## hexagonal Sc₆TcTl₂ [P6̄2m]
DFT (r2SCAN) results
imaginary part of the interband dielectric function at 0.5 eV: 69
imaginary part of the interband dielectric function at 0.75 eV: 45
imaginary part of the interband dielectric function at 1 eV: 32
imaginary part of the interband dielectric function at 1.25 eV: 25
imaginary part of the interband dielectric function at 1.5 eV: 20
imaginary part of the interband dielectric function at 2 eV: 11

## trigonal Ca₂Y [P3̄m1]
DFT (r2SCAN) results
imaginary part of the interband dielectric function at 0.5 eV: 62
imaginary part of the interband dielectric function at 0.75 eV: 37
imaginary part of the interband dielectric function at 1 eV: 27
imaginary part of the interband dielectric function at 1.25 eV: 19
imaginary part of the interband dielectric function at 1.5 eV: 16
imaginary part of the interband dielectric function at 2 eV: 8.0

## cubic titanium carbide
DFT (r2SCAN) results
imaginary part of the interband dielectric function at 0.5 eV: 31
imaginary part of the interband dielectric function at 0.75 eV: 32
imaginary part of the interband dielectric function at 1 eV: 26
imaginary part of the interband dielectric function at 1.25 eV: 21
imaginary part of the interband dielectric function at 1.5 eV: 19
imaginary part of the interband dielectric function at 2 eV: 17

## tetragonal Y₄ScRh₅ [P4/mmm]
DFT (r2SCAN) results
imaginary part of the interband dielectric function at 3 eV: 8.3
imaginary part of the interband dielectric function at 5 eV: 9.7

## trigonal Ba₃CdTe₂O₉ [P3̄m1]
DFT (r2SCAN) results
imaginary part of the interband dielectric function at 0.5 eV: 11
imaginary part of the interband dielectric function at 0.75 eV: 11
imaginary part of the interband dielectric function at 1 eV: 12
imaginary part of the interband dielectric function at 1.25 eV: 9.0
imaginary part of the interband dielectric function at 1.5 eV: 3.3
imaginary part of the interband dielectric function at 2 eV: 1.4

## orthorhombic ErNiGa₂ [Cmcm]
DFT (r2SCAN) results
imaginary part of the interband dielectric function at 0.5 eV: 44
imaginary part of the interband dielectric function at 0.75 eV: 28
imaginary part of the interband dielectric function at 1 eV: 20
imaginary part of the interband dielectric function at 1.25 eV: 23
imaginary part of the interband dielectric function at 1.5 eV: 26
imaginary part of the interband dielectric function at 2 eV: 23

## orthorhombic ZrNb₂Mo [Immm]
DFT (r2SCAN) results
imaginary part of the interband dielectric function at 3 eV: 20
imaginary part of the interband dielectric function at 5 eV: 15

## tetragonal Sr₂Pd₄Sn₃Bi [P4̄m2]
DFT (r2SCAN) results
imaginary part of the interband dielectric function at 0.5 eV: 57
imaginary part of the interband dielectric function at 0.75 eV: 50
imaginary part of the interband dielectric function at 1 eV: 42
imaginary part of the interband dielectric function at 1.25 eV: 24
imaginary part of the interband dielectric function at 1.5 eV: 14
imaginary part of the interband dielectric function at 2 eV: 8.1

## tetragonal YPd₂Pt [P4/mmm]
DFT (r2SCAN) results
imaginary part of the interband dielectric function at 0.5 eV: 6.7
imaginary part of the interband dielectric function at 0.75 eV: 5.6
imaginary part of the interband dielectric function at 1 eV: 6.3
imaginary part of the interband dielectric function at 1.25 eV: 6.8
imaginary part of the interband dielectric function at 1.5 eV: 12
imaginary part of the interband dielectric function at 2 eV: 20

## tetragonal LaY₂GaC [P4/mmm]
DFT (r2SCAN) results
imaginary part of the interband dielectric function at 0.5 eV: 25
imaginary part of the interband dielectric function at 0.75 eV: 20
imaginary part of the interband dielectric function at 1 eV: 17
imaginary part of the interband dielectric function at 1.25 eV: 19
imaginary part of the interband dielectric function at 1.5 eV: 22
imaginary part of the interband dielectric function at 2 eV: 18

## tetragonal MnPdAu₂ [P4/mmm]
DFT (r2SCAN) results
imaginary part of the interband dielectric function at 0.5 eV: 31
imaginary part of the interband dielectric function at 0.75 eV: 25
imaginary part of the interband dielectric function at 1 eV: 22
imaginary part of the interband dielectric function at 1.25 eV: 20
imaginary part of the interband dielectric function at 1.5 eV: 23
imaginary part of the interband dielectric function at 2 eV: 17

## trigonal Mg₂Rh₃Ge [P3̄m1]
DFT (r2SCAN) results
imaginary part of the interband dielectric function at 0.5 eV: 29
imaginary part of the interband dielectric function at 0.75 eV: 29
imaginary part of the interband dielectric function at 1 eV: 24
imaginary part of the interband dielectric function at 1.25 eV: 23
imaginary part of the interband dielectric function at 1.5 eV: 22
imaginary part of the interband dielectric function at 2 eV: 17

## Mg3Rh5P2 [P4/mbm]
DFT (r2SCAN) results
imaginary part of the interband dielectric function at 3 eV: 8.7
imaginary part of the interband dielectric function at 5 eV: 7.9

## Ba2AuGa3 [Fmmm]
DFT (r2SCAN) results
imaginary part of the interband dielectric function at 3 eV: 8.3
imaginary part of the interband dielectric function at 5 eV: 6.3

## orthorhombic CaAuZn [Imm2]
DFT (r2SCAN) results
imaginary part of the interband dielectric function at 0.5 eV: 85
imaginary part of the interband dielectric function at 0.75 eV: 34
imaginary part of the interband dielectric function at 1 eV: 22
imaginary part of the interband dielectric function at 1.25 eV: 17
imaginary part of the interband dielectric function at 1.5 eV: 17
imaginary part of the interband dielectric function at 2 eV: 15

## DyRhIn [P-62m]
DFT (r2SCAN) results
imaginary part of the interband dielectric function at 3 eV: 15
imaginary part of the interband dielectric function at 5 eV: 7.4